Computed values

[r²SCAN] Ca2YAl3Hf2O12 (space group I4_1/acd): shear modulus = 84 GPa, Young's modulus = 213 GPa
[r²SCAN] ruthenium zinc hydride (RuZn2H6) (space group R-3): density = 4.72 g/cm³, energy above competing phases = 22 meV/atom, cohesive energy = 2.63 eV/atom
[r²SCAN] DyNbO4 (space group I41/a), (101) surface: surface energy = 1.3 J/m2
[r2SCAN+rVV10] barium bismuth telluride (Ba11Bi4Te5) (space group Cc), neutral Te vacancy (V_Te): change of the net moment by a vacancy = 0.00 μB
[r2SCAN+rVV10] Al6HfTcSi16O42(O2)3 (space group P1): volume = 12 Å³/atom
[r²SCAN] MoTeO6 (space group R-3): calculated band gap = 2.0 eV
[r²SCAN] CoAl3 intermetallic (space group Cmcm), nonmagnetic calculation: volume = 14 Å³/atom
[r²SCAN] NbMoAs2S4 (space group P2_1/c), (001) surface plane: surface energy = 0.0 J/m2
[r²SCAN] Ni3IrAs3Se5 (space group P1): formation energy = -0.4 eV/atom
[r2SCAN+rVV10] InClF2 (space group P-1): volume = 20 Å³/atom
[r2SCAN+rVV10] lithium silver fluoride (LiAgF4) (space group Cmc2_1): formation energy = -1.9 eV/atom
[r²SCAN] manganese osmium silicide (Mn2Os3Si) (space group Immm), (110) surface plane: surface energy = 3.0 J/m2
[r2SCAN+rVV10] Ca4YTe5 (space group I4/mmm), neutral Te vacancy: change of the net moment by a vacancy = 0.00 μB
[r2SCAN+rVV10] potassium mercury thallium telluride (K9Hg5TlTe5) (space group P4_2/m): formation energy = -0.8 eV/atom
[r2SCAN+rVV10, with faces that a learned potential relaxed and DFT didn't] SrNiO3 (space group Pnma): formation energy of a 5 nm particle, from slabs that a learned potential relaxed and DFT didn't = -1.902 eV per atom
[r2SCAN+rVV10] Mg32InBi26 (space group P-31m): formation energy = -0.2 eV/atom
[DFT-LDA] copper nickel germanide (Cu2NiGe) (space group Pmmn): formation energy = -0.1 eV/atom
[r²SCAN] Hf5Re12Os12 intermetallic (space group I-43m): magnetic moment = 0.0 μB/atom
[r²SCAN] niobium cobalt silicide (NbCoSi) (space group Pnma): density = 7.55 g/cm³, energy above competing phases = -91 meV/atom, cohesive energy = 5.97 eV/atom, states at Fermi level = 0.25 per eV per atom
[r²SCAN] CuIn5S8 thiospinel, (210) surface plane: surface energy = 0.5 J/m2
[r²SCAN] calcium yttrium scandium oxide (Ca3YSc8O16) (space group Pm), neutral O vacancy (V_O): change of the net moment by a vacancy = 0.00 μB
[HSE06+D3] Cs2ZnGeSe4 (space group I-42m): magnetic moment = 0.0 μB/atom
[r2SCAN+rVV10] 1T-germanium ditelluride (space group P-3m1): shear modulus = 9 GPa, Young's modulus = 25 GPa
[a learned potential, on a structure that the potential relaxed and DFT didn't] LaTa2Ru3 intermetallic (space group P4/mmm): volume by a learned potential, on a structure that it relaxed and DFT didn't = 17.75 Å³ per atom, formation energy by a learned potential, on a structure that it relaxed and DFT didn't = -0.325 eV per atom, energy above rivals by a learned potential, on a structure that it relaxed and DFT didn't = 11 meV per atom
[r²SCAN] CoNi3Ga4 intermetallic (space group Im-3m): volume = 12 Å³/atom
[HSE] lanthanum thorium tungsten oxide (La3ThW6O24) (space group P-1): formation energy = -2.7 eV/atom
[r²SCAN] BiIn2O3F3 (space group P-1): formation energy = -2.2 eV/atom
[r²SCAN] Cs2PbW2MoO12 (space group C2): density = 6.45 g/cm³, energy above competing phases = 16 meV/atom, cohesive energy = 5.43 eV/atom
[HSE] Be2GeSiN4 (space group I-4): calculated band gap = 4.7 eV
[r²SCAN] Ti9Ta3Pd16 intermetallic (space group P4/mmm): formation energy = -0.5 eV/atom
[r2SCAN+U] fayalite (iron orthosilicate): density = 4.37 g/cm³, energy above competing phases = -21 meV/atom [experiment: density = 4.39 g/cm³ (fayalite (olivine))]
[r²SCAN] magnesium tantalum molybdenum nitride (Mg2Ta2Mo3N8) (space group Cmcm), (110) surface plane (remark: may be polar): surface energy = 2.7 J/m2